Calculated properties

Task: estimate the r2SCAN meta-GGA result for neutral Pd on the Zn site in WPd₆Zn [P4/mmm, #123] (32-atom cell).
Answer: mean outward relaxation of the nearest neighbours around the defect 0.025 Å and largest atomic shift in the host crystal 0.035 Å

Task: estimate the DFT-LDA result for the (100) surface of KBH4 [P42/nmc] (4.6 Å film).
Answer: conduction band minimum below the vacuum level 1.46 eV